Formula & Case & Method & Remark & Transition-state energy (relative to the separated reactants) [eV] & Activation barrier (from the adsorbed state) [eV] \\
\hline
bare Co(0001) & reaction Hf(NMe2)4 → C8H23HfN4* + H* (by C-H scission; Hf(NMe2)4 = tetrakis(dimethylamido)hafnium) at a full inhibitor layer of butanethiol (bound by BuSH → C4H9S* + ½ H2; 6.1 per nm²), less one molecule per cell,, 1.47 nm² cell & optB88-vdW//r²SCAN+rVV10 & not checked against measurements; a surface atom is drawn up, over an unknown barrier; from a constrained structure, not a true saddle & 2.62 & 3.43 \\